Simulation summary

formula; case; method; remark; net Bader charge of the carbon atom in the ground state [e]; Bader charge on core-ionised C, counting the hole's positive charge [e]; ΔN_Bader of the adsorbate (core-hole state minus ground state, overestimates charge transfer); range of initial-state C 1s core-level shifts among like atoms (max − min) [eV]
bare monoclinic HfO2(-111); "C atom (in C4H10N; bonded to 2 H, N and C; one of 2 alike) of the adsorbed product of the step SiH2(NEt2)2 → SiH2(NEt2)* + NEt2*, coverage 0.76 per nm²"; r2SCAN on r2SCAN+rVV10 geometries; the product may have lower forms; 0.38; -0.74; 0.19; 0.19